Simulation summary

HSE06 gives Pt5CuP (P4/mmm) a density of states within about 0.2 eV of the Fermi level of 0.502 states/eV per atom.
GFN1-xTB (tight binding) predicts that Zr3Se (Cmcm) (uniaxial [010] strain of +1.5%) has a density of states within about 0.2 eV of the Fermi level of 3.131 states/eV per atom.
r2SCAN gives La2YAlO6 (I4/m) a formation energy of -3.66 eV/atom.
SevenNet-l3i5 (machine-learned potential) predicts that RbLi2BiCl6 (R-3) has a shear modulus (Hill average) of 6.43 GPa, a Young's modulus (Hill average) of 16.70 GPa, an elastic constant C11 of 28.70 GPa, an elastic constant C12 of 10.80 GPa, an elastic constant C13 of 7.58 GPa and an elastic constant C33 of 19.00 GPa.
DD-r²SCANH predicts that C8H6Se2 (P21/c) (lattice parameters set to C8H6S2 values) has a calculated smallest direct gap of 4.263 eV.
AM05 gives Nb2Mo2AgCu3 (P4mm) (+0.8% (001) biaxial strain) a density of states within about 0.2 eV of the Fermi level of 0.788 states/eV per atom.
HSE12s gives PtS2 (P63mc) a calculated smallest direct gap of 1.971 eV and a hole mass (harmonic mean over directions) of 1.281 m_e.
LDA predicts that RhNi7 (Fm-3m) (-2.4% (001) biaxial strain) has a volume of 10.3 Å³/atom.
PBEsol gives MgHgCdS3 (P3m1) (lattice parameters set to MgHgZnS3 values) a hole mass (harmonic mean over directions) of 0.290 m_e.
PBEsol gives Na2Ta2Se3S (P3m1) an electron effective mass of 0.46 m_e.
MS2 gives MgAgP (P4/nmm) a calculated band gap of 0.00 eV.
HSE06 gives Cd2Zn3S2Te3 (R3m) (+1% (0001) biaxial strain) a calculated band gap of 1.05 eV.